Computed values

With DFT (PBEsol), we obtain for tetragonal Mn<sub>3</sub>B<sub>2</sub>(101) [P4/mbm, No. 127] (6.4 Å slab) a density of states within about 0.2 eV of the Fermi level of 0.865 states/eV per atom, a spin polarisation near the Fermi level of 19.35 % and a largest spin moment on one atom of 2.780 μB. Calculations on cubic PuGe<sub>3</sub> [Pm-3m, No. 221] with PBEsol+SOC (remark: not the ground state) yield a density of states within about 0.2 eV of the Fermi level of 1.331 states/eV per atom, a largest spin moment on one atom of 4.062 μB and a largest orbital moment on one atom, in size of 1.937 μB.